First-principles data

transition-state theory on r2SCAN+rVV10 run on bare TiN(100), reaction [C5HF6O2]* + Mo(CO)6 → [C5HF6O2]Mo(CO)5* + CO at a full inhibitor layer of hexafluoroacetylacetone (enol) (bound by Hhfac → C5HO2F6* + ½ H2; 2.8 per nm²), 1.78 nm² cell, gas at 10 Pa (remark: not checked against measurements; from a constrained structure, not a true saddle; with estimated vibrations) finished: log10 γ (γ = reaction probability per collision) at 250 °C = -45.9
transition-state theory on r2SCAN+rVV10 run on OH-terminated amorphous SiO2 (4.1 OH nm⁻²), reaction O-H* + Ru(acac)3 → O-Ru(acac)2* + Hacac (Ru(acac)3 = tris(acetylacetonato)ruthenium) at a full inhibitor layer of (dimethylamino)trimethylsilane (bound by SiMe3(NMe2) + H* → SiC3H9* + C2H7N; 2.8 per nm²), less one molecule per cell,, 1.45 nm² slab cell, gas phase at 10 Pa (remark: not checked against measurements; from a constrained structure, not a true saddle; one patch of a glass that a learned potential made; the slab has a lower form; the top may be a constrained point on the way into the layer; with estimated vibrations) finished: log10 γ (γ = reaction probability per collision) at 250 °C = -17.0